DFT results

1. Rb₂CaMgAs₂ (P4̄m2, tetragonal): PBEsol (remark: doubtful) harmonic average of the effective mass of holes over crystal directions 1.743 m₀
2. InSbO₃ (R3m, rhombohedral): r²SCAN (remark: doubtful) harmonic average of the effective mass of holes over crystal directions 1.928 m₀